orthorhombic diphosphoryl tetrafluoride [Pcca] was studied in r2SCAN+rVV10 shifted to the HSE06 gap, where its refractive index at long wavelengths equals 1.45, its electronic permittivity equals 2.10, its refractive index at 589 nm equals 1.46, its birefringence at long wavelengths equals 0.057, its birefringence at 589 nm equals 0.059 and its Abbe number equals 95. rhombohedral K8AuI4Br3 [R-3m] was studied in r2SCAN+rVV10, where its energy above hull equals 24 meV/atom, its cohesive energy equals 2.94 eV/atom, its density equals 3.35 g/cm³ and its formation energy with spin-orbit coupling equals -1.582 eV/atom. Within r²SCAN, orthorhombic Ni3IrSi2 [Pmc21] is found to have an absorption of a small sphere in water (400 to 700 nm) of 14 μm²/μm³ and an absorption of a small sphere in water (700 to 1350 nm) of 4.6 μm²/μm³. KNa5Be8O11 [P-1] was studied in r²SCAN, where its mean Bader charge (K) equals 0.83 e, its mean Bader charge (Na) equals 0.88 e, its mean Bader charge (Be) equals 1.74 e and its mean Bader charge (O) equals -1.74 e. tetragonal ZrCo2Pt [P4/mmm] was studied in r²SCAN, where its states at the Fermi level per eV per atom of its element (Zr 4d) equals 0.21, its states at the Fermi level per eV per atom of its element (Co 3d) equals 0.77 and its states at the Fermi level per eV per atom of its element (Pt 5d) equals 0.081. Within r2SCAN+rVV10, Sc3SbTe2 [C2/c] is found to have a states at the Fermi level per eV per atom of its element (Sc 3d) of 0.98, a states at the Fermi level per eV per atom of its element (Sb 5s) of 0.004, a states at the Fermi level per eV per atom of its element (Sb 5p) of 0.063, a states at the Fermi level per eV per atom of its element (Te 5s) of 0.005 and a states at the Fermi level per eV per atom of its element (Te 5p) of 0.061. Within r²SCAN, orthorhombic TiRu6Si5 [Cmmm] is found to have a field gradient Vzz (Ti) of -0.37 ×10²¹ V/m², a field gradient's asymmetry (Ti) of 0.67, a quadrupole coupling size (Ti) of 2.19 MHz and a highest NQR line (Ti) of 0.447 MHz. rhombohedral Sr5InAl8 [R-3m] was studied in r²SCAN, where its plasma frequency equals 2.95 eV, its rms Fermi velocity equals 4.14 ×10⁵ m/s, its resistivity times mean free path equals 25.2 ×10⁻¹⁶ Ω m², its lowest plasma frequency equals 1.88 eV, its highest plasma frequency equals 3.36 eV and its resistivity times mean free path along best axis equals 20.3 ×10⁻¹⁶ Ω m². Within r²SCAN, elpasolite K2LiScF6 is found to have an electrons per atom (filled shells, K 3p) of 6.0, a band centre from the valence band top (filled shells, K 3p) of -9.32 eV, an electrons per atom (filled shells, Sc 3d) of 1.1, a band centre from the valence band top (filled shells, Sc 3d) of -1.76 eV, an electrons per atom (filled shells, F 2p) of 5.7 and a band centre from the valence band top (filled shells, F 2p) of -1.06 eV. rhombohedral BaPdPtSn [R3m] was studied in r²SCAN, where its quadrupole coupling size (Pd) equals 149 MHz, its highest NQR line (Pd) equals 44.7 MHz, its field gradient Vzz (Sn) equals 16.1 ×10²¹ V/m² and its field gradient's asymmetry (Sn) equals 0.00. Within r2SCAN+rVV10, monoclinic K3PbS3 [C2/m] is found to have a mean Bader charge (K) of 0.82 e, a mean Bader charge (Pb) of 0.86 e and a mean Bader charge (S) of -1.11 e. Within r2SCAN shifted to the HSE06 gap, orthorhombic Ba2YScO5 [Cmc21] is found to have an onset of direct absorption at 1 per μm of 5.06 eV, a calculated onset above band gap of 0.39 eV, an onset of direct absorption at 10 per μm of 5.78 eV, a direct absorption at 589 nm of 0.00 per μm and an efficiency of an ideal solar cell 0.5 μm thick by direct absorption of 0.0 %.